Computed values

With r2SCAN+rVV10, we obtain for H-covered Ag(111) at a coverage of 1.2 H atoms/nm², starting from the clean surface (0.86 nm² supercell) (remark: from a provisional projection) a back-bond strength as mean ICOHP before modification, Ag–Ag bonds that stay intact at surface Ag bonding to 1 added H of -0.62 eV and an ICOHP_avg,after of retained Ag–Ag back bonds for surface Ag coordinated by 1 added H of -0.57 eV.